{"formula": "monoclinic Bi3OsTa12O36 (bismuth osmium tantalum oxide)", "sg": "Cm, monoclinic", "xc": "r2SCAN meta-GGA", "ΔE_f [eV per atom]": -2.67}
{"formula": "Pb2Ti3O8", "sg": "C2/m", "xc": "r2SCAN meta-GGA", "ΔE_f [eV per atom]": -2.70}